compound	system	method	remark	ECoN(In)	largest In displacement magnitude u_max from ideal positions [angstrom]	largest O displacement magnitude u_max from ideal positions [angstrom]	mean H–X distance (X = bonded atom) [angstrom]	shortest H–X bond (X = any bonded atom) [angstrom]	ECoN(H)
(In, H) co-doped anatase TiO2 (1 In_Ti + 1 H_i in 8 f.u.)	lowest arrangement found, stress-free, space group Cm	r2SCAN+rVV10	not checked against measurements	5.7	0.01	0.45	0.979	0.979	1